## C2H7N3S2 (P-1), at 3 GPa
r2SCAN+D3(BJ) results
remark: doubtful: the cell may not be fully relaxed
mean electron effective mass: 1.56 electron masses

## ordered CuGa$_{0.5}$Al$_{0.5}$S$_{2}$ (I$\bar{4}$), -3% uniaxial strain along [110]
DFT (PBEsol) results
mean electron effective mass: 0.18 electron masses

## C$_{2}$H$_{2}$Cl$_{4}$ (P2$_{1}$/c)
LAK results
remark: doubtful
mean electron effective mass: 7.22 electron masses

## ordered Al$_{0.5}$Ga$_{0.5}$PTe$_{2}$Se$_{2}$ (P1), -0.5% uniaxial strain along [100]
DFT (PBEsol) results
mean electron effective mass: 0.60 electron masses

## C₁₂H₈AgN₅O₃ (C2, No. 5)
r2SCAN+D3(BJ) results
remark: doubtful
mean electron effective mass: 2.52 electron masses

## Ca$_{3}$GeO$_{5}$ (P$\bar{4}$3m), on the lattice of Sr3GeO5
AK13 results
mean electron effective mass: 0.78 electron masses

## H$_{4}$Hg$_{2}$N$_{2}$BrCl (Pmm2), +1.2% biaxial strain in the (001) plane
hybrid DFT (HSE06) results
mean electron effective mass: 0.48 electron masses

## indium(III) fluoride (R$\bar{3}$c)
DFT (PBEsol) results
mean electron effective mass: 0.49 electron masses